Computed values

1. C₃H₃O₃N₂Br (space group P2₁/m): r2SCAN+rVV10 energy separation ΔE to the next valence band 0.38 eV
2. Ga2 Ni1 Pt5 (space group Pbam): r2SCAN dNN(Ni–Pt) 2.60 angstrom, dNN(Pt–Ga) 2.62 angstrom
3. Ge2 Zn1 Zr2 (space group C2/m): r2SCAN Vzz at the Zn nucleus 2.60 ×10²¹ V/m², Zn-site field-gradient asymmetry parameter 0.30, magnitude of CQ(Zn) 7.67 MHz, highest zero-field quadrupole resonance frequency of the Zn nuclei 2.26 MHz
4. LaRu6Ge3Si (space group P-6m2): r2SCAN (remark: metallic, and in good metals electrons carry most of the heat) Pugh's ratio B/G 2.22, speed of longitudinal sound waves 5.80 km s⁻¹, transverse speed of sound 3.08 km s⁻¹, mean sound velocity vm 3.44 km s⁻¹, θD 410 K, minimum lattice thermal conductivity 1.1 W m-1 K-1